At the ωB97M-V//r²SCAN+rVV10 level, the reaction aniline → NHPh* + H* (by N-H scission, opening one of the surface's Si-Si bonds) on Si(110), with one H on each top Si atom (1.25 nm² cell) (remark: r2SCAN+rVV10 missed its lab check on barriers) shows an activation barrier (from the adsorbed state) of 1.70 eV and a transition-state energy (relative to the separated reactants) of 1.12 eV.